| formula | system | theory | result |
|---|---|---|---|
| [Ru(H₂PO₄)(OH)₃(H₂O)₂]⁰(aq) | octahedral, triplet, ligand bound by 1 phosphoryl O, protonated at phosphoryl O ×2; ligand, in any protonation state: phosphate | ωB97M-V/SMD//B3LYP-D4 with no outer waters | HOMO eigenvalue -9.991 eV; LUMO level (possibly a diffuse orbital) -1.280 eV; solvation energy from a continuum solvent model -157.6 kJ mol⁻¹; molecular dipole moment 8.25 D |
| WO₂(C₂H₄NO₂)(OH)₂⁻ (aq) | distorted octahedral, singlet, ligand bound by 1 O on N and 1 carbonyl O, protonated at amide N; ligand, in any protonation state: acetohydroxamate | ωB97M-V/SMD//B3LYP-D4 with no outer waters | HOMO eigenvalue -8.912 eV; LUMO level (possibly a diffuse orbital) 0.953 eV; solvation energy from a continuum solvent model -343.6 kJ mol⁻¹; total dipole moment (COM origin) 14.76 D |
| aqueous [NbO(C2HO4)(C2O4)(H2O)2] | distorted pentagonal bipyramidal, singlet, ligand bound by 4 carboxyl O, protonated at carboxyl O; ligand, in any protonation state: oxalate | ωB97M-V/SMD//B3LYP-D4 with no outer waters | HOMO eigenvalue -10.376 eV; LUMO level (possibly a diffuse orbital) -0.189 eV; solvation energy from a continuum solvent model -226.1 kJ mol⁻¹; molecular dipole moment 21.35 D |